{"formula": "Ag3F7Fe", "sg": "Cmmm", "case": "applied [100]–[001] shear of +5.4%", "xc": "r²SCAN", "reflectance at 589 nm [%]": 9.898, "refractive index at 589 nm": 1.376, "extinction coefficient at 589 nm": 0.681, "refractive index at 193 nm": 1.639, "extinction coefficient at 193 nm": 0.472}
{"formula": "AgC2Rb", "sg": "P42/mmc", "xc": "DFT-LDA", "lowest optical phonon at the zone centre (negative if imaginary) [cm⁻¹]": 20.65}
{"formula": "C2FeO6Pb", "sg": "R-3m", "xc": "GGA-PBEsol", "largest spin moment on one atom [μB]": 3.357}
{"formula": "OsTlBr6", "sg": "R-3m", "xc": "SCAN+rVV10", "magnetic moment [μB per atom]": 0.00}